DFT results

formula; case; functional; remark; result
bare Mo(110) surface; ordered monolayer of the phosphonic acid C18H39O3P (R-PO(OH)2 → RPO3* + H2, R = octadecyl); BEEF-vdW on rev-vdW-DF2 geometries; "not checked against measurements; a small difference, which magnifies errors"; "reaction energy per added molecule (on going from 3.58 to 4.09 per nm², negative if favourable) -3.0 eV; reaction energy per added molecule (on going from 4.09 to 4.77 per nm², negative if favourable) -3.1 eV"
amorphous-phase Si4O5N2; reaction Si-O + H2O → Si-OH + H-O of one molecule with one Si-O bond, single typical site: bond length 1.61 Å, Si under attack with 3 O and 1 N neighbors, departing O with 2 Si neighbors and a bond angle of 149°; r²SCAN+rVV10; "this method missed its lab check on reaction energies; a learned potential made the glass; other bonds change too"; reaction energy (from the free gas and the empty glass, negative if favourable) 1.09 eV
amorphous HfO2 with 6.7×10¹⁴ OH/cm²; "reaction Hf(NMe2)4 → HfC8H24N4(H)* (in which the surface's O-H bond parts, with what it took from the surface in brackets; Hf(NMe2)4 = tetrakis(dimethylamido)hafnium) at a full inhibitor layer of ethanethiol (bound by EtSH + OH* → C2H5S* + H2O; 3.3 per nm²), A = 1.19 nm², P = 10 Pa"; transition-state theory on ωB97M-V//r²SCAN+rVV10; "not checked against measurements; an unconfirmed saddle; one patch of a glass that a learned potential made; with estimated vibrations"; "log10 of the reverse rate constant in s⁻¹ (250 °C) 8.0; log10 of the forward rate per site in s⁻¹, ignoring the reverse reaction (250 °C) 1.1"
AlCl2I* → AlCl2* + I* step on the Al-terminated γ-TiAl(110) slab; -; RPBE//rev-vdW-DF2; the saddle is mainly another motion than the bond's breaking; "activation barrier from the adsorbed reactant 0.09 eV; energy of the transition state relative to the gas-phase reactant -1.16 eV"
the gas-phase reaction VCl3(NiPr2) → VCl3 + NiPr2; -; a collision-limit estimate on ωB97M-V//PBE0-D3(BJ); "not checked against measurements; unsure, as CCSD(T) disagrees"; "log10 of an upper bound on the high-pressure rate constant in s⁻¹ (200 °C) -7.5; log10 of an upper bound on the high-pressure rate constant in s⁻¹ (300 °C) -2.7; log10 of an upper bound on the high-pressure rate constant in s⁻¹ (400 °C) 0.7"
dissociation of adsorbed CH2C(C)OH into adsorbed CHC(C)OH and H on Cu(111); -; optB88-vdW//rev-vdW-DF2; the same calculation in rev-vdW-DF2 missed its lab check; activation barrier from the adsorbed reactant 1.53 eV
annealed O adlayer on CsCl-type ScAl(110), randomly deposited, areal density 7.8 atoms/nm²; averaged over 2 configurations, surface cell area 128 Å²; LAK + Boltzmann transport; "the same calculation in r2SCAN missed its lab check on pure metals; the bare face reconstructs in this cell"; "diffuseness 1 - p of electron scattering (share of drift momentum lost, 0 if specular) 0.538; added resistivity times thickness per surface of a thick film (averaged over current directions) 20.70 μΩ cm nm; added resistivity times thickness per surface of a thick film (current along [001]) 20.19 μΩ cm nm; added resistivity times thickness per surface of a thick film (current along [1-10]) 21.20 μΩ cm nm"
single Ir atom adsorbed on Ru(10-10); -; GGA-PBEsol; -; "distance to the nearest Ru atom (at the easiest hop's saddle) 2.33 Å; height above the clean surface's outermost atom (at the easiest hop's saddle) 1.46 Å; Bader charge (at the easiest hop's saddle) -0.34 e; magnitude of its Hirshfeld spin moment (at the easiest hop's saddle) 0.00 μB"
freestanding ZrO2 membrane with (100) faces and 6 cation layers, derived from the monoclinic P21/c polymorph; exchange of one O for 2 F on both faces, 1 per face per 28 Å² cell; one-shot HSE06 on r²SCAN+rVV10 orbitals and geometries; "not checked against measurements; the k-mesh can miss a band edge"; electron affinity (from the bulk band edge, mean of both faces) 4.38 eV
the aqueous cleavage of the Si-N bond of SiF3-N(SiH3)2 (a cluster model of silicon nitride) by two HF; 3 further explicit waters, etchant at 1 mol/L, its parts already together, associative path; ωB97M-V/C-PCM//B3LYP-D4; "this method missed its lab check; the change with temperature is unreliable; ωB97M-V's Si-N barriers are far below those from measured etch rates"; log10 of the Eyring rate per bond in s⁻¹ (80 °C, 1 mol/L of preassociated etchant) 3.6
amorphous InGaZnO4 (cooled at 270 K/ps); "O atom (of a hydroxyl; neighbours In at 2.14 Å (which has 6 O), In at 2.45 Å (6 O); H at 0.970 Å; 0.97 Å from the defect) at interstitial H (charge -1; as a hydroxyl; nearest metals Zn at 2.5 Å, In at 2.7 Å, Ga at 2.9 Å, In at 3.0 Å and In at 3.0 Å)"; HSE06 ΔSCF on r²SCAN geometries; "a learned potential made the glass; it may ionize in a larger cell; metals trap two of the electrons, and in HSE06 such forms are almost never as stable as charge +1; without the cell's charged background, about 0.2 eV higher per unit of positive charge"; core-level O 1s binding-energy shift (relative to its element's mean in the defect-free film) 0.44 eV
I + Pt system (two neutral atoms in free space); lowest-energy state found, classical scattering from the repulsive branch, as a function of c.m. collision energy; scalar-relativistic ωB97M-V; not checked against measurements; "momentum-transfer cross section (at 100 eV) 5.73 Å²; momentum-transfer cross section (at 300 eV) 3.85 Å²; momentum-transfer cross section (at 1000 eV) 2.24 Å²; momentum-transfer cross section (at 3000 eV) 1.26 Å²"
GaN (wurtzite), Ca content 25% and Zr content 25% of cation sites; fully relaxed, single Ga24Ca12Zr12N48 SQS; r²SCAN; the same calculation in r2SCAN+rVV10 missed its lab check; "optical permittivity perpendicular to c 5.95; optical permittivity along c 6.06"
gas-phase reaction CoCl → Co + Cl; -; a collision-limit estimate on ωB97M(2)//PBE0-D3(BJ); not checked against measurements; "log10 of an upper bound on the high-pressure rate constant in s⁻¹ (200 °C) -24.6; log10 of an upper bound on the high-pressure rate constant in s⁻¹ (300 °C) -17.7; log10 of an upper bound on the high-pressure rate constant in s⁻¹ (400 °C) -12.8"
Rh-substituting W at the [001] symmetric tilt Σ5 (310) grain boundary in CsCl-type RhAl; areal solute density 1/0.84 nm⁻²; GGA-PBEsol; not checked against measurements; Rice-Wang change in the work of separation per solute atom (negative if embrittling) (solute left where the cleavage finds it) 1.58 eV
gas-phase fragmentation of the rearranged Mo(SiH3)F5⁺ cation to F⁺ and neutral Mo(SiH3)F4; -; ωB97M-V//ωB97X-D3(BJ); not checked against measurements; dissociation energy at 0 K 14.23 eV